First-principles data

Calculations on Fe3Cu4Ga [P4/mmm] with SevenNet-0 (machine-learned potential) yield a lowest zone-center optical phonon frequency (negative if imaginary) of 106.4 cm^-1. With rSCAN, we obtain for TiOsIrAl [F-43m] a calculated minimum direct band gap of 0.768 eV. Calculations on barium hexafluorotitanate [Cmme, #67] with SCAN+rVV10 yield a formation energy per atom of -3.9 eV per atom. Calculations on Mo2V [C2/m, #12] with DFT (r2SCAN) yield a density of states within about 0.2 eV of the Fermi energy of 0.538 states/eV per atom.